Calculations on GaInTi6N2 (space group P4/mmm, tetragonal) with GGA-PBEsol yield a reflectance R at λ = 589 nm of 55.16 %, a n at 589 nm of 4.355, a 589 nm extinction coefficient of 3.190, a n at 193 nm of 1.352 and a 193 nm extinction coefficient of 2.497. With r2SCAN-L, we obtain for Ga3InPSb3 (space group P3m1, trigonal) a reflectance R at λ = 589 nm of 40.74 %, a n at 589 nm of 4.369, a 589 nm extinction coefficient of 0.815, a n at 193 nm of 0.826 and a 193 nm extinction coefficient of 2.290. Calculations on In5AgCu3 (space group I-4m2, tetragonal) with GGA-PBEsol yield a reflectance R at λ = 589 nm of 73.20 %, a n at 589 nm of 1.995, a 589 nm extinction coefficient of 4.562, a n at 193 nm of 0.607 and a 193 nm extinction coefficient of 1.709. With r²SCAN, we obtain for AlB2-type TiB2 a reflectance R at λ = 589 nm of 56.10 %, a 589 nm extinction coefficient of 3.407, a n at 193 nm of 2.014 and a 193 nm extinction coefficient of 1.893.